Simulation summary

* isolated slab with 8 metal-atom layers built from bulk P21/c HfO2 in the (110) orientation, HF coverage of 3 per 38 Å² on each side: one-shot HSE06 on r2SCAN+rVV10 orbitals and geometries (remark: not checked against measurements; sensitive to the arrangement of H) change in ionisation energy from the bare film (from the bulk band edge, mean of both faces) 1.83 eV
* a free-standing (-101) film of 8 cation layers cut from monoclinic (P21/c) ZrO2, with 4 H2O taken up on each face per 35 Å² cell: one-shot HSE06 on r2SCAN+rVV10 orbitals and geometries (remark: not checked against measurements; some molecules are loosely bound and turn easily; sensitive to the arrangement of H) change in ionisation energy from the bare film (from the bulk band edge, mean of both faces) -0.42 eV
* isolated slab with 6 metal-atom layers built from bulk P21/c Hf0.5Zr0.5O2 in the (001) orientation, alternating Hf/Zr layers, coverage of 1 HF per 27 Å² surface cell on each side: one-shot HSE06 on r2SCAN+rVV10 orbitals and geometries (remark: not checked against measurements; sensitive to the arrangement of H) change in ionisation energy from the bare film (from the bulk band edge, mean of both faces) 0.15 eV
* a free-standing (100) film of 6 cation layers cut from β (C2/m) Ga2O3, indexed on a 12.2 × 3.0 × 5.8 Å cell, 2×1 cell, with 1 NH3 taken up on each face per 35 Å² cell: one-shot HSE06 on r2SCAN+rVV10 orbitals and geometries (remark: not checked against measurements; sensitive to the arrangement of H) change in ionisation energy from the bare film (from the bulk band edge, mean of both faces) -2.64 eV
* a free-standing (001) film of 6 cation layers cut from anatase (I41/amd) TiO2, 2×2 cell, with 6 H2O taken up on each face per 57 Å² cell: one-shot HSE06 on r2SCAN+rVV10 orbitals and geometries (remark: not checked against measurements; some molecules are loosely bound and turn easily; sensitive to the arrangement of H) change in ionisation energy from the bare film (from the bulk band edge, mean of both faces) -0.92 eV
* a free-standing (11-20) film of 6 cation layers cut from α (corundum, R-3c) Al2O3, indexed on a 4.8 × 4.8 × 13.0 Å cell, with 1 H2O taken up on each face per 36 Å² cell: one-shot HSE06 on r2SCAN+rVV10 orbitals and geometries (remark: not checked against measurements; sensitive to the arrangement of H) change in ionisation energy from the bare film (from the bulk band edge, mean of both faces) -1.82 eV